Calculated properties

Calculations on NaCa2SbO (P4/mmm) with r²SCAN shifted to the HSE06 gap yield a n(E ⊥ c) at 589 nm of 2.83 and a refractive index at 589 nm for light polarized along c of 3.00.

With r2SCAN, we obtain for tetragonal Ca4Ag3Au (P4/mmm) an enthalpy of formation of -0.41 eV/atom.